Computed values

Within r2SCAN+rVV10, SrGeS3 in C2/m is found to have an E_hull of 37 meV per atom, a cohesive energy of 4.29 eV per atom and a density of 3.54 g/cm^3.

Within r2SCAN, Pt3CuZn in C2/c is found to have a Pt 5d projected DOS at the Fermi level (states/eV per Pt atom) of 0.45, a Cu 3d projected DOS at the Fermi level (states/eV per Cu atom) of 0.21 and a Zn 3d projected DOS at the Fermi level (states/eV per Zn atom) of 0.009.

Within r2SCAN, SrLaIr in P2_1/m, #11 is found to have a ρ × λ (worst axis) of 51.6 ×10⁻¹⁶ Ω m².

NbIr3 in P63/mmc was studied in r2SCAN, where its volume-normalised absorption cross-section of a small spherical particle in water over 400–700 nm equals 5.6 μm²/μm³ and its volume-normalised absorption cross-section of a small spherical particle in water over 700–1350 nm equals 3.7 μm²/μm³.

Within r2SCAN, the 155Gd Mössbauer spectrum of GdCuOS in P4/nmm is found to have a Gd Mössbauer isomer shift with respect to a source in SmPd3 of 0.51 mm/s, an electric quadrupole interaction parameter eQV_zz for gadolinium of 5.24 mm/s, a Gd-site V_zz of 11.9 ×10²¹ V/m² and a Gd quadrupolar asymmetry parameter η_Q of 0.00.

Within r2SCAN, ScTi2Pt2In3 in Amm2, #38 is found to have an ε″ (interband, 0.5 eV) of 48, an ε″ (interband, 0.75 eV) of 42, an ε″ (interband, 1 eV) of 44, an ε″ (interband, 1.25 eV) of 42, an ε″ (interband, 1.5 eV) of 32 and an ε″ (interband, 2 eV) of 24.

Ir4PtAl5 in P4/mmm, #123 was studied in r2SCAN, where its ρ × λ (worst axis) equals 25.0 ×10⁻¹⁶ Ω m².

Within r2SCAN+rVV10, Pd3Se4 in R-3m, #166 is found to have a Pd 4d projected DOS at the Fermi level (states/eV per Pd atom) of 0.23 and a Se 4p projected DOS at the Fermi level (states/eV per Se atom) of 0.41.